First-principles data

monoclinic Ni2GeSe3 (Cc, No. 9) by r2SCAN => volume 20 Å³/atom
tetragonal BaY4Au5 (P4/mmm, No. 123) by r2SCAN => unscreened plasma energy of free electrons 4.28 eV, least unscreened plasma energy over polarisations 2.45 eV, lowest plasmon 11.66 eV, plasmonic quality −ε1/ε2 at 633 nm 0.56, sunlight absorbed by an opaque piece 39 %, daylight through a 10 nm film 53 %
orthorhombic ErAsSe (Pnma, No. 62) by r2SCAN => nearest neighbours (As–As) 2.56 Å, nearest neighbours (Er–Se) 2.86 Å
orthorhombic Zr4RhC2 (Cmcm, No. 63) by r2SCAN => permittivity at 633 nm (ε1) 0.87, permittivity at 633 nm (ε2) 15
rhombohedral TiP2Se6 (R3, No. 146) by r²SCAN+rVV10 => elastic constant (C11) 62.8 GPa, elastic constant (C12) 19.5 GPa, elastic constant (C13) 2.2 GPa, elastic constant (C33) 26.8 GPa, elastic constant (C44) 7.5 GPa, elastic constant (C14) -0.4 GPa
AgRhS2 (R3m) by r2SCAN => bulk modulus 98 GPa
rhombohedral Na4Sc3US8 (R-3m, No. 166) by r2SCAN => sizes of spin moments (with spin-orbit coupling, U) 2.15 μB, net spin moment (with spin-orbit coupling) 2.87 μB per formula unit
rhombohedral Sc8P3Te4Se (R-3m, No. 166) by r2SCAN => volume 22 Å³/atom
orthorhombic HfCrAl (Amm2, No. 38) by r2SCAN => states at the Fermi level per eV per atom of its element (Hf 5d) 0.94, states at the Fermi level per eV per atom of its element (Cr 3d) 0.58, states at the Fermi level per eV per atom of its element (Al 3p) 0.23
tetragonal Ca2Mg5P3N2 (I4/mmm, No. 139) by r2SCAN => colour CIELAB (L*) 49, colour CIELAB (a*) -2, colour CIELAB (b*) -11, colour CIELAB (C*) 12
tetragonal Cs2HfBrCl5 (I4mm, No. 107) by r²SCAN+rVV10 shifted to the HSE06 gap => onset of direct absorption at 1 per μm 4.99 eV, calculated onset above band gap 0.01 eV, onset of direct absorption at 10 per μm 5.33 eV, direct absorption at 589 nm 0.00 per μm, efficiency of an ideal solar cell 0.5 μm thick by direct absorption 0.0 %
tetragonal ZrTaFe2 (P4/mmm, No. 123) by r2SCAN => nearest neighbours (Ta–Fe) 2.63 Å, nearest neighbours (Zr–Fe) 2.78 Å
Sr3InP (C2/m) by r²SCAN+rVV10 => electrons per atom (filled shells, In 5s) 1.5, band centre from the Fermi level (filled shells, In 5s) -5.15 eV, electrons per atom (filled shells, In 5p) 3.1, band centre from the Fermi level (filled shells, In 5p) -1.08 eV, electrons per atom (filled shells, P 3p) 4.9, band centre from the Fermi level (filled shells, P 3p) -2.00 eV
trigonal PbPmInBr6 (P-31c, No. 163) by r²SCAN+rVV10 => formation energy -1.4 eV/atom
tetragonal PdPtSe2 (P-4m2, No. 115) by r2SCAN => states at Fermi level with spin-orbit coupling 0.15 per eV per atom
orthorhombic Cs4SeF2 (Cmcm, No. 63) by r²SCAN+rVV10 => energy above hull 43 meV/atom, cohesive energy 3.27 eV/atom, density 4.60 g/cm³